r²SCAN gives half-Heusler YAuSn(110) surface (F$\bar{4}$3m, cubic) (YAuSn termination above YAuSn) an E$_{surf}$ of 1.36 J m⁻². r²SCAN predicts that MgZnS$_2$(001) surface (P$\bar{4}$m2, tetragonal) (half a layer of Zn termination above S) has an E$_{surf}$ of 0.73 J m⁻². r²SCAN predicts that Cu$_4$TiSe$_4$(001) surface (I$\bar{4}$2m, tetragonal) (half a layer of Cu termination above 2 Se) has an E$_{surf}$ of 0.59 J m⁻². r²SCAN gives Ru$_2$P(210) surface (Pnma, orthorhombic) (RuP termination above Ru) an E$_{surf}$ of 1.85 J m⁻². r²SCAN predicts that the (10-11) surface of B6As (R-3m) (ending in As over B) has an E$_{surf}$ of 2.24 J m⁻². r²SCAN+rVV10 gives AgCSO$_3$F$_3$(10$\bar{1}$1) surface (R$\bar{3}$, rhombohedral) (F termination above AgO) an E$_{surf}$ of 0.21 J m⁻². r²SCAN gives the (100) surface of rock-salt YSe (Fm-3m) (ending in YSe over YSe) an E$_{surf}$ of 0.47 J m⁻². r²SCAN gives La$_5$Si$_3$O(101) surface (I4/mcm, tetragonal) (half a layer of La termination above La and Si) an E$_{surf}$ of 0.96 J m⁻². r²SCAN predicts that KH$_2$PO$_2$(110) surface (C2/c, monoclinic) (H termination above HPO) has an E$_{surf}$ of 0.13 J m⁻². r²SCAN predicts that CaAl$_{12}$O$_{19}$(10$\bar{1}$0) surface (P6$_3$mc, hexagonal) (Ca (out of CaAl$_6$O$_2$) termination above O, half a layer of O, Al$_6$O$_2$ (out of CaAl$_6$O$_2$) and 2 O) has an E$_{surf}$ of 1.88 J m⁻². r²SCAN gives the (01-12) surface of SrCa2Ag2Al7 (R-3m) (ending in AgAl2 over Ca) an E$_{surf}$ of 0.99 J m⁻². r²SCAN predicts that the (101) surface of Pt8In2As (P4/mmm) (ending in half a plane of Pt over Pt and Pt) has an E$_{surf}$ of 1.70 J m⁻². r²SCAN+rVV10 gives wurtzite InAs(21$\bar{3}$0) surface (P6$_3$mc, hexagonal) (InAs termination above InAs) an E$_{surf}$ of 0.63 J m⁻². Experimentally, InAs (F-43m) has a surface energy of 0.43 J/m² (single crystal, (110) face, indentation). r²SCAN predicts that BaLaPt$_2$Zn$_2$(10$\bar{1}$1) surface (P$\bar{3}$m1, trigonal) (half a layer of Ba termination above Zn) has an E$_{surf}$ of 0.92 J m⁻². r²SCAN gives Ni$_3$Ir$_2$(01$\bar{1}$5) surface (R$\bar{3}$m, rhombohedral) (Ni$_3$Ir$_2$ termination above Ni$_3$Ir$_2$) an E$_{surf}$ of 2.18 J m⁻². r²SCAN+rVV10 gives In$_2$SnTe(001) surface (I$\bar{4}$2d, tetragonal) (half a layer of In termination above SnTe) an E$_{surf}$ of 0.66 J m⁻².